Computed values

Sc5PdPt2 [Pbam] | r2SCAN | scandium 3d density of states at the Fermi energy per eV per scandium atom 0.68 | palladium 4d density of states at the Fermi energy per eV per palladium atom 0.10 | platinum 5d density of states at the Fermi energy per eV per platinum atom 0.15
Ta3AsS3 [P63/m, No. 176] | r2SCAN | tantalum 5d density of states at the Fermi energy per eV per tantalum atom 0.64 | arsenic 4s density of states at the Fermi energy per eV per arsenic atom 0.004 | arsenic 4p density of states at the Fermi energy per eV per arsenic atom 0.14 | sulfur 3p density of states at the Fermi energy per eV per sulfur atom 0.13
LaNiHf2N4 [Cmcm, No. 63] | r2SCAN | lanthanum 5d density of states at the Fermi energy per eV per lanthanum atom 0.077 | lanthanum 4f density of states at the Fermi energy per eV per lanthanum atom 0.048 | nickel 3d density of states at the Fermi energy per eV per nickel atom 0.94 | hafnium 5d density of states at the Fermi energy per eV per hafnium atom 0.059 | nitrogen 2p density of states at the Fermi energy per eV per nitrogen atom 0.15
ZrTiMn [Imma, No. 74] | r2SCAN | zirconium 4d density of states at the Fermi energy per eV per zirconium atom 0.62 | titanium 3d density of states at the Fermi energy per eV per titanium atom 1.13 | manganese 3d density of states at the Fermi energy per eV per manganese atom 0.82
La2Mn2C2N [C2/m, No. 12] | r2SCAN | lanthanum 5d density of states at the Fermi energy per eV per lanthanum atom 0.34 | lanthanum 4f density of states at the Fermi energy per eV per lanthanum atom 0.087 | manganese 3d density of states at the Fermi energy per eV per manganese atom 0.60 | carbon 2p density of states at the Fermi energy per eV per carbon atom 0.20 | nitrogen 2p density of states at the Fermi energy per eV per nitrogen atom 0.11
Cu3Au4Al2 [C2/m, No. 12] | r2SCAN | copper 3d density of states at the Fermi energy per eV per copper atom 0.091 | gold 5d density of states at the Fermi energy per eV per gold atom 0.089 | aluminum 3p density of states at the Fermi energy per eV per aluminum atom 0.40
rock-salt ytterbium(II) sulfide | r2SCAN | ytterbium 5d density of states at the Fermi energy per eV per ytterbium atom 0.036 | ytterbium 4f density of states at the Fermi energy per eV per ytterbium atom 0.94 | sulfur 3p density of states at the Fermi energy per eV per sulfur atom 0.034
Ca2Zn3 [Immm, No. 71] | r2SCAN | calcium 3d density of states at the Fermi energy per eV per calcium atom 0.66 | zinc 3d density of states at the Fermi energy per eV per zinc atom 0.007